Simulation summary

Q: What does DFT-r2SCAN give for TiMoBe₄ (space group P6₃/mmc, No. 194)?
A: The shear modulus is 132 GPa and the elastic modulus (E) is 312 GPa.